First-principles data

Pm-3m RbHgF3(100) on Fm-3m Cs2ZrCl6(100) / r2SCAN+rVV10 with HSE06 band edges / valence-band offset (RbHgF3 minus Cs2ZrCl6): 1.01 eV / conduction-band offset (RbHgF3 minus Cs2ZrCl6): -1.69 eV